Calculated properties

gamma-TiCu [P4/nmm], +0.75% shear strain between [001] and [100] by MS1 → density of states within about 0.2 eV of the Fermi energy 0.586 states/eV per atom, average band velocity magnitude at E_F 3.797 10⁵ m/s
SrMnPb [P4/nmm] by PBEsol+SOC (remark: not the ground state) → density of states within about 0.2 eV of the Fermi energy 0.836 states/eV per atom, largest local magnetic moment (spin contribution) 3.769 μB, maximum absolute local orbital moment 0.062 μB
SnCo2La2 [R-3m] by r²SCAN+rVV10 → density of states within about 0.2 eV of the Fermi energy 1.071 states/eV per atom
Cu8Co [I4/mmm] by LDA → density of states within about 0.2 eV of the Fermi energy 0.731 states/eV per atom, spin polarization near E_F -56.37 %, largest local magnetic moment (spin contribution) 1.071 μB
NiKCs2F6 [Fm-3m] by r2SCAN → density of states within about 0.2 eV of the Fermi energy 0.536 states/eV per atom, spin polarization near E_F 100 %, largest local magnetic moment (spin contribution) 0.952 μB
B2 InPd by r2SCAN → density of states within about 0.2 eV of the Fermi energy 0.310 states/eV per atom, average band velocity magnitude at E_F 11.15 10⁵ m/s
Ga2Sc6N [Fm-3m] by WC → density of states within about 0.2 eV of the Fermi energy 0.866 states/eV per atom
NbW3 [Cmcm] by r2SCAN (remark: doubtful) → density of states within about 0.2 eV of the Fermi energy 0.322 states/eV per atom
AuZnSb [P63mc], -3% (0001) biaxial strain by r2SCAN → density of states within about 0.2 eV of the Fermi energy 0.398 states/eV per atom
Sn4SiGe3 [R3m], -1.5% uniaxial strain along [0001] by HLE17 → density of states within about 0.2 eV of the Fermi energy 0.086 states/eV per atom
BaRh2Sn [P63/mmc] by LDA → density of states within about 0.2 eV of the Fermi energy 0.699 states/eV per atom
Y2NBi [P4/nmm], +2.25% [100]/[001] shear strain by HSE06 → density of states within about 0.2 eV of the Fermi energy 0.037 states/eV per atom
Au3NiCa4 [Pmm2], at the lattice parameters of Ca4NiCu3 by PBEsol → density of states within about 0.2 eV of the Fermi energy 0.458 states/eV per atom
Ni2O3 (nickel(III) oxide) [R-3m], under an applied pressure of 4.5 GPa by r²SCAN+rVV10 → density of states within about 0.2 eV of the Fermi energy 0.350 states/eV per atom
Al2Au5Y [I4/mmm] by HSE06 → density of states within about 0.2 eV of the Fermi energy 0.326 states/eV per atom
ZrSn2S4Te2 [P-3m1], under an applied pressure of 8 GPa by SCAN → density of states within about 0.2 eV of the Fermi energy 0.307 states/eV per atom